Simulation summary

HSE06 predicts that B incorporated on the Ga sublattice paired with Mn incorporated on the Ga sublattice (B_Ga–Mn_Ga) in wurtzite gallium mononitride (charge -1, spin 5/2, about C1 symmetry, nucleus: Ga with 4 N at 1.91 to 1.96 Å, 3.17 Å from the atom with the most spin, mean of 2 alike) (remark: the isotropic part lacks core polarization) has an isotropic hyperfine parameter a(⁶⁹Ga) of 8.13 MHz and an axial hyperfine coupling constant b of ⁶⁹Ga (with A∥ = a + 2b) of 0.62 MHz.